Simulation summary

Q: What does DFT (PBE) give for Ge3Sc2Se3Te3 in C2/m, #12 (+1.6% strain applied along the [001] axis)?
A: The largest Sc–ligand distance in the first coordination shell is 3.060 Å and the mean lateral strain ε_lat is -0.448 %.

Task: estimate the DFT (PBEsol) result for ScIn2GaN4 in Cm (at 7.5 GPa).
Answer: largest Sc–ligand distance in the first coordination shell 2.102 Å and ΔV/V -4.502 %

Q: What does DFT (PBE) give for Y2Sc3InN6 in Cm (-3.6% biaxial strain in the (001) plane)?
A: The largest Sc–ligand distance in the first coordination shell is 2.295 Å and the lattice strain perpendicular to the (001) planes is 2.155 %.

Task: estimate the DFT (PBEsol) result for Sc4HfZrO10 in Amm2, #38.
Answer: largest Sc–ligand distance in the first coordination shell 2.284 Å

Q: What does DFT (PBEsol) give for Cu2Sc2S3Se in C2, #5 (P = 1.5 GPa)?
A: The largest Sc–ligand distance in the first coordination shell is 2.551 Å and the ΔV/V is -2.015 %.

Task: estimate the r2SCAN meta-GGA result for YSc4N5 in Immm.
Answer: largest Sc–ligand distance in the first coordination shell 2.333 Å

Task: estimate the DFT (PBEsol) result for YScTa2O8 in P2, #3 ((001) plane strained biaxially by +1%).
Answer: largest Sc–ligand distance in the first coordination shell 2.213 Å and lattice strain perpendicular to the (001) planes -0.738 %

Q: What does PBE+D3(BJ) give for ScVAs2Br2 in Pm, #6 (+1% strain applied along the [010] axis)?
A: The largest Sc–ligand distance in the first coordination shell is 2.703 Å.

Task: estimate the DFT (PBEsol) result for Sc7AlN8 in C2/m, #12 (-1.2% strain applied along the [100] axis).
Answer: largest Sc–ligand distance in the first coordination shell 2.265 Å and mean lateral strain ε_lat 0.271 %

Q: What does r2SCAN meta-GGA give for YScInN3 in C2/m, #12 (P = 8 GPa)?
A: The largest Sc–ligand distance in the first coordination shell is 2.339 Å and the ΔV/V is -3.932 %.

Q: What does r2SCAN meta-GGA give for GaSc5N6 in Amm2, #38?
A: The largest Sc–ligand distance in the first coordination shell is 2.249 Å.

Task: estimate the DFT (PBE) result for Sc8P3I3 in C2/m, #12 (-1% strain applied along the [001] axis).
Answer: largest Sc–ligand distance in the first coordination shell 3.310 Å and mean lateral strain ε_lat 0.264 %

Q: What does DFT (PBEsol) give for Sc3TaO7 in C2221, #20 ((010) plane strained biaxially by -0.8%)?
A: The largest Sc–ligand distance in the first coordination shell is 2.339 Å and the lattice strain perpendicular to the (010) planes is 0.446 %.

Q: What does r2SCAN meta-GGA give for ScTaO4 in Cmc21, #36?
A: The largest Sc–ligand distance in the first coordination shell is 2.532 Å.

Task: estimate the r2SCAN meta-GGA result for YSc2In2N5 in Imm2 (-1% biaxial strain in the (001) plane).
Answer: largest Sc–ligand distance in the first coordination shell 2.318 Å and lattice strain perpendicular to the (001) planes 0.573 %

Q: What does DFT (PBEsol) give for ScNbSn4 in F222 (+3% biaxial strain in the (010) plane)?
A: The largest Sc–ligand distance in the first coordination shell is 3.256 Å and the lattice strain perpendicular to the (010) planes is -0.994 %.

Task: estimate the DFT (PBE) result for ScGaN2 in C2/m, #12 ((001) plane strained biaxially by +3%).
Answer: largest Sc–ligand distance in the first coordination shell 2.285 Å and lattice strain perpendicular to the (001) planes -2.404 %

Task: estimate the DFT (PBEsol) result for ScInSi2O7 in C2 (+2% biaxial strain in the (001) plane).
Answer: largest Sc–ligand distance in the first coordination shell 2.202 Å and lattice strain perpendicular to the (001) planes -2.157 %

Task: estimate the DFT (PBEsol) result for Na3ScF6 in P21/c, #14 ((001) plane strained biaxially by -1%).
Answer: largest Sc–ligand distance in the first coordination shell 2.025 Å and lattice strain perpendicular to the (001) planes 0.871 %

Q: What does DFT (PBE) give for InGaScAlO6 in Cm (-1.5% biaxial strain in the (001) plane)?
A: The largest Sc–ligand distance in the first coordination shell is 2.230 Å and the lattice strain perpendicular to the (001) planes is 0.974 %.

Task: estimate the DFT (PBE) result for ScInN2 in C2/m, #12 ((001) plane strained biaxially by -0.8%).
Answer: largest Sc–ligand distance in the first coordination shell 2.321 Å and lattice strain perpendicular to the (001) planes 0.658 %

Q: What does DFT (PBE) give for La2ScLuO6 in Pm, #6 (-1% strain applied along the [001] axis)?
A: The largest Sc–ligand distance in the first coordination shell is 2.050 Å and the mean lateral strain ε_lat is 0.320 %.

Task: estimate the DFT (PBEsol) result for InSc2BN4 in Cm, #8 ((010) plane strained biaxially by -1.5%).
Answer: largest Sc–ligand distance in the first coordination shell 2.285 Å and lattice strain perpendicular to the (010) planes 2.184 %